r²SCAN gives cobaltous oxide in F$\bar{4}$3m (spins up-up-down-down) (remark: doubtful) an energy relative to the state initialized with parallel spins of -116.5 meV per Co atom.

HSE06 gives Bi1 Co1 Rh2 in I4/mmm (spins 120° spiral) (remark: doubtful) an energy relative to the state initialized with parallel spins of 85.29 meV per Co atom.

PBEsol predicts that Co1 Pd5 in Cmmm (spins up-up-down) (remark: doubtful) has an energy relative to the state initialized with parallel spins of 125.4 meV per Co atom.

HSE06 predicts that cobalt thiogallate in I$\bar{4}$ (spins 120° spiral) (remark: doubtful: the k-mesh, or the interpolation on it, may be too coarse) has an energy relative to the state initialized with parallel spins of 0.754 meV per Co atom.

PBEsol predicts that CoAg3Cu2 in C2/m (spins 120° spiral) (remark: doubtful) has an energy relative to the state initialized with parallel spins of 74.17 meV per Co atom.

PBEsol gives Co4 Hf1 In4 Pt4 Zr3 in P$\bar{4}$3m (spins tetrahedral) (remark: doubtful) an energy relative to the state initialized with parallel spins of 7.194 meV per Co atom.

PBEsol predicts that RuIr2Co2 in P-3m1 (spins 120° spiral) (remark: doubtful) has an energy relative to the state initialized with parallel spins of 190.7 meV per Co atom.

LDA gives Co4Si in I4/m (spins up-up-down) (remark: doubtful) an energy relative to the state initialized with parallel spins of 19.60 meV per Co atom.

PBEsol predicts that L10 CoPt (spins 120° spiral) (remark: doubtful) has an energy relative to the state initialized with parallel spins of 199.6 meV per Co atom.

PBEsol gives AlCo3 in Pm-3m (spins 120° order) (remark: doubtful) an energy relative to the state initialized with parallel spins of 44.58 meV per Co atom.

PBEsol predicts that Co4 Nb1 Rh1 in F$\bar{4}$3m (spins up-up-down-down) (remark: doubtful) has an energy relative to the state initialized with parallel spins of 73.13 meV per Co atom.

PBEsol predicts that Co2 Ga1 Ni1 in P4/mmm (spins up-down-up-down) (remark: doubtful) has an energy relative to the state initialized with parallel spins of 84.99 meV per Co atom.

r²SCAN predicts that thallium cobalt trichloride in P6$_3$/mmc (spins up-down-up-down) (remark: doubtful: the cells may be in different spin or electronic states, so their differences needn't come from the stated change) has an energy relative to the state initialized with parallel spins of 319.6 meV per Co atom.

HSE06 predicts that Al2 Co1 Cu1 Ir2 Ti2 in P$\bar{4}$m2 (spins up-up-down) (remark: doubtful) has an energy relative to the state initialized with parallel spins of 34.84 meV per Co atom.

PBEsol gives Co1 Cu1 Pd1 Pt1 in P4mm (spins up-up-down) (remark: doubtful) an energy relative to the state initialized with parallel spins of 184.3 meV per Co atom.

r²SCAN predicts that Co1 Ir5 in Amm2 (spins up-up-down-down) (remark: doubtful) has an energy relative to the state initialized with parallel spins of 5.686 meV per Co atom.

r²SCAN predicts that Co1 Cu1 F6 Rh1 in P312 (spins up-up-down) (remark: doubtful: differences from other cells or methods may come from unequal k-meshes, smearings or other settings) has an energy relative to the state initialized with parallel spins of -1.651 meV per Co atom.

AM05 predicts that Al4 Co2 Ir3 in Pmmm (spins 120° spiral) (remark: doubtful) has an energy relative to the state initialized with parallel spins of 41.25 meV per Co atom.

vdW-DF-cx+U predicts that Ba1 Co1 O8 S1 Se1 in Cm (spins up-up-down) (remark: doubtful) has an energy relative to the state initialized with parallel spins of 0.432 meV per Co atom.

rVV10 gives Ir2CoPt in P4mm (spins 90° spiral) (remark: doubtful) an energy relative to the state initialized with parallel spins of 65.41 meV per Co atom.

HSE06 gives Co1 Rh4 Si2 in R$\bar{3}$m (spins 120° spiral) (remark: doubtful) an energy relative to the state initialized with parallel spins of -48.74 meV per Co atom.

r²SCAN predicts that Ca2Co2Cu in Immm (spins up-up-down) (remark: doubtful) has an energy relative to the state initialized with parallel spins of -21.23 meV per Co atom.

r²SCAN gives Al2 Co1 Ni3 in Pmmm (spins up-up-down) (remark: doubtful) an energy relative to the state initialized with parallel spins of -3.348 meV per Co atom.